Crystal & Space group & Case & Theory & Remark & Result & experiment \\
\hline
Ag$_{2}$CdSiS$_{4}$ & Pmn2$_{1}$, no. 31 & - & r2SCAN meta-GGA & without LO-TO splitting & highest phonon wavenumber at q = 0 (without LO–TO splitting) 520 1/cm & - \\
Cs4PI & R-3m & - & DFT (PBEsol) & - & average volume per atom 53.7 Å³/atom & - \\
VRuCu$_{2}$ & P4/mmm, no. 123 & - & SOGGA & - & lowest optical-branch frequency at the BZ center (negative for an imaginary mode) 171.6 1/cm & - \\
Ta$_{2}$Mo$_{3}$C$_{2}$N$_{3}$ & P$\bar{6}$m2, no. 187 & - & DFT (PBEsol) & - & K$_{0}$ 360 GPa & - \\
zinc-blende manganese(II) oxide & - & - & DFT (PBEsol) & - & density of states within about 0.4 eV of the Fermi energy 0.434 states/eV per atom; spin polarization P close to the Fermi level -3.27 %; maximum zone-centre phonon frequency ω$_{max}$ of the modelled cell 445.4 1/cm; maximum atom-resolved spin moment 4.056 μ_B & MnO (Fm-3m): ordered moment 5 μB (for Mn, neutron diffraction) \\
Ba$_{3}$Hf$_{2}$TiO$_{9}$ & P$\bar{3}$m1, no. 164 & - & r2SCAN meta-GGA & - & average volume per atom 13.9 Å³/atom & - \\
LaMgPtGe$_{2}$ & I$\bar{4}$m2, no. 119 & - & PET-OMat-S (machine-learned potential) & without LO-TO splitting & highest phonon wavenumber at q = 0 (without LO–TO splitting) 290 1/cm & - \\
PbGeSi2O8 & Immm & - & B3LYP & - & calculated energy gap 3.40 eV & - \\
Ag$_{2}$ScAlO$_{4}$ & P$\bar{6}$m2, no. 187 & superlattice with a 2 + 2 repeat & DFT (PBEsol) & - & average high-frequency dielectric constant 6.055; mean κ$_{lat}$ (T = 300 K) 17.27 W/m-K; lattice contribution to the thermal conductivity normal to the c axis at 300 K 16.02 W/m-K; κ$_{ph}$ ∥ c at 300 K 19.79 W/m-K; isotopically pure lattice thermal conductivity κ$_{pure}$ at 300 K, averaged over x, y and z 17.37 W/m-K; directionally averaged long-wavelength refractive index 2.461 & - \\
HgMn$_{3}$S$_{2}$Te$_{2}$ & R3m, no. 160 & fixed HgZn$_{3}$S$_{2}$Te$_{2}$ cell & optB88-vdW & - & net spin moment 1.78 Bohr magnetons per atom & - \\
Ti$_{6}$CuSn$_{2}$ & P$\bar{6}$2m, no. 189 & - & r2SCAN meta-GGA & - & calculated density 6.128 g/cm^3; mean NN distance 2.681 Å; cell parameter a 7.383 Å; c-axis lattice parameter 3.376 Å; average of the 6 shortest interatomic distances from the Cu site 2.481 Å & - \\
SnSi$_{4}$C$_{5}$ & Imm2, no. 44 & - & DFT (PBEsol) & - & electron effective mass 0.29 m_0 & - \\
Ru$_{2}$Al$_{3}$ & I4/mmm, no. 139 & - & DFT-LDA & - & density of states within about 0.2 eV of the Fermi energy 0.265 states/eV per atom & - \\
ZrP$_{2}$O$_{6}$F$_{2}$ & P$\bar{3}$m1, no. 164 & biaxially strained by +1% in the (0001) plane & HSE06+D3(BJ) & - & average volume per atom 13.7 Å³/atom & - \\
HfAg2In & F-43m & - & SCAN & - & formation enthalpy 0.00 eV/atom & - \\
Ta$_{2}$RuN & P$\bar{6}$m2, no. 187 & - & PET-OMat-S (machine-learned potential) & - & C$_{44}$ 46.75 GPa; polycrystalline Poisson's ratio ν (Hill average) 0.346; polycrystalline P-wave velocity 5.102 km s⁻¹; shear sound speed (polycrystalline) 2.476 km s⁻¹; Debye temperature derived from elastic moduli 346.2 K & - \\
ZnPbBr4 & P2/m & - & r2SCAN+D3(BJ) & - & maximum zone-centre phonon frequency ω$_{max}$ of the modelled cell 162.3 1/cm & - \\
Sc$_{3}$In$_{2}$GaN$_{6}$ & P3m1, no. 156 & - & optPBE-vdW & - & Debye temperature derived from elastic moduli 431.4 K & - \\
Sc$_{2}$SeP & P6$_{3}$/mmc, no. 194 & - & r2SCAN meta-GGA & - & phonon resistivity ρ$_{ph}$ perpendicular to c at T = 300 K 14.94 μΩ-cm; phonon resistivity ρ$_{ph}$ parallel to c at T = 300 K 122.1 μΩ-cm; λ$_{e}$-ph 0.222; electron mean free path at 300 K 8.507 nm & - \\
C$_{2}$MgN$_{2}$S$_{2}$ & P2$_{1}$/c, no. 14 & fixed C$_{2}$HgN$_{2}$S$_{2}$ cell & DFT-LDA & - & calculated minimum vertical band gap 3.067 eV & - \\
MgIr$_{3}$ & Imm2, no. 44 & - & PET-OMat-S (machine-learned potential) & without LO-TO splitting & highest phonon wavenumber at q = 0 (without LO–TO splitting) 339 1/cm & - \\
Mn$_{3}$Mo & Immm, no. 71 & - & DFT (PBEsol) & - & formation enthalpy 0.12 eV/atom & - \\
Mg$_{3}$Ga & Pm$\bar{3}$m, no. 221 & - & HSE06 hybrid DFT & - & density of states within about 0.2 eV of the Fermi energy 0.316 states/eV per atom; average band velocity magnitude at E$_{F}$ 12.03 10⁵ m/s & - \\
NaAg$_{2}$ScCl$_{6}$ & R$\bar{3}$, no. 148 & uniaxial strain ε = +1% along [1$\bar{1}$00] & DD-r2SCANH & doubtful: differences from other cells or methods may come from unequal k-meshes, smearings or other settings & calculated minimum vertical band gap 6.177 eV & - \\